Simulation summary

| formula | symmetry | theory | formation energy [eV per atom] |
|---|---|---|---|
| BaTaF7 | R3 | DFT-PBE | -3.5 |
| LiPtAs | P63/mmc | DFT-r2SCAN | -0.6 |
| Na2CrBr4 | C2/m | r²SCAN+rVV10 | -1.4 |
| La2O2(SO4) | I-42m | DFT-r2SCAN | -2.9 |
| Ta8CoTe | Pmmn | r²SCAN+rVV10 | 0.0 |
| Au2V2F15 | P-1 | r²SCAN+U | -2.1 |
| Rb3ZrF7 | P4/mbm | DFT-r2SCAN | -3.5 |
| SrLuCuCoO5 | P4mm | DFT-r2SCAN | -2.3 |
| FeTaSe3 | C2/m | r²SCAN+rVV10 | -0.7 |
| La2AgTl | P4/mmm | DFT-r2SCAN | -0.4 |
| RePtAl3 | P3m1 | DFT-r2SCAN | -0.5 |
| Na2PtS3 | C2/m | DFT-PBE | -0.7 |